Computed values

At the r2SCAN level, K_Ga in cubic AsGa (charge -2, K relaxed off the site) shows a distance from K to As (the nearest As among the neighbors of K and of its starting site) of 2.90 Å and a distance from K to As (the 2nd to 4th nearest As among the neighbors of K and of its starting site) of 2.93 Å.